{"formula": "O vacancy near the amorphous SiO2/amorphous InGaZnO4 interface (model 2)", "case": "1.2 Å into the amorphous InGaZnO4 from interface 1, total charge +1, reaction: H in the O vacancy → the vacancy + H on a nearby anion", "xc": "r2SCAN + transition-state theory with a kT/h prefactor", "remark": "one path at one site in one model; the products have a lower arrangement; not checked against measurements", "log10 of the reverse-reaction rate per second with zero-point vibrational energy correction, 125 °C": 7.6, "log10 of the reverse-reaction rate per second with zero-point vibrational energy correction, 400 °C": 10.0}
{"formula": "N-Ga3 dangling bond near the polar GaN/SiO₂ interfaces", "case": "0.8 Å into the GaN from interface 2, the N face, (000-1), of GaN against SiO2, total charge 0, reaction: N• + H2 → N-H + H", "xc": "r2SCAN+rVV10 + transition-state theory with a kT/h prefactor", "remark": "one path at one site in one model; not checked against measurements", "log10 of the reverse-reaction rate per second with zero-point vibrational energy correction, 125 °C": 5.0, "log10 of the reverse-reaction rate per second with zero-point vibrational energy correction, 400 °C": 8.5}
{"formula": "an N dangling bond (backed by two Si) near the interface of Si3N4 on Si(001)", "case": "3.1 Å into the amorphous Si3N4 from interface 1, total charge 0, reaction: N• + H2 → N-H + H", "xc": "HSE06 + transition-state theory with a kT/h prefactor", "remark": "one path at one site in one model; the products have a lower arrangement; not checked against measurements", "log10 of the reverse-reaction rate per second with zero-point vibrational energy correction, 125 °C": 6.1, "log10 of the reverse-reaction rate per second with zero-point vibrational energy correction, 400 °C": 9.1}
{"formula": "near-interface N-Si2 dangling bond in the Si2N2O/Si(001) system", "case": "0.9 Å into the amorphous Si2N2O from interface 1, total charge +1, reaction: N-H + H in a bond of the channel → bare N + H2", "xc": "HISS + transition-state theory with a kT/h prefactor", "remark": "one path at one site in one model; the atom ends bonded to another, not bare; a route with other bond changes is lower; an end point may not be fully relaxed; more than one step, with one saddle converged; not checked against measurements", "log10 of the reverse-reaction rate per second with zero-point vibrational energy correction, 125 °C": -2.5, "log10 of the reverse-reaction rate per second with zero-point vibrational energy correction, 400 °C": 4.0}